Computed values

## GeN3Cl (space group P2_1/m)
DFT (PBEsol) results
average volume per atom: 16.8 Å³ per atom

## Cd2Y6Ga3Si (space group I4mm)
SevenNet-l3i5 (machine-learned potential) results
average volume per atom: 23.8 Å³ per atom

## La4Cu3Ge (space group Pmm2)
HSE06 hybrid DFT results
average volume per atom: 26.0 Å³ per atom

## RbNa2As (space group Fm-3m)
r2SCAN meta-GGA results
average volume per atom: 26.2 Å³ per atom